Au2Al in Fm-3m, (110) facet, thickness t = 17.0 Å
functional: r²SCAN
work function: 4.6 eV